Ga2Al2P3Sb (Pm), Hg substituting for Ga (next to 3 P and 1 Sb), 1 in 8 by DFT-r2SCAN -> substitution energy 1.67 eV
monoclinic HgWO₄ (C2/c, No. 15), gallium incorporated on the mercury sublattice (GaHg), 1 in 4 by DFT (LDA) (remark: doubtful: it includes the strain energy of another functional's geometry) -> substitution energy -1.26 eV
orthorhombic ordered Sn₀.₁₂₅Si₀.₃₇₅Ge₀.₅ (Fmm2, No. 42), indium incorporated on the tin sublattice (InSn), 1 in 4 by DFT-HSE06 (remark: doubtful: the cell isn't fully relaxed) -> substitution energy 0.71 eV
tetragonal TiAu₂ (I4/mmm, No. 139), tantalum incorporated on the titanium sublattice (TaTi), 1 in 9 by BLYP (remark: doubtful: it includes the strain energy of another functional's geometry) -> substitution energy 1.45 eV
tetragonal Y₂NbFeSi₂ (P4̄m2, No. 115), ruthenium incorporated on the iron sublattice (RuFe), 1 in 4 by DFT (LDA) (remark: doubtful: it includes the strain energy of another functional's geometry) -> substitution energy -0.72 eV
cubic ScCoGa₃ (Pm3̄m, No. 221), lithium incorporated on the gallium sublattice (LiGa) (14-fold site), 1 in 18 by PET-OMat-S (machine-learned potential) -> substitution energy -0.38 eV
Ag6ZnGa (P4/mmm), Cd substituting for Ga, 1 in 4 by r²SCAN+SOC -> substitution energy -0.26 eV
Ti5Mo3N4 (Pmm2), Nb substituting for Mo (site 1 of 3), 1 in 6 by DFT-r2SCAN -> substitution energy -0.79 eV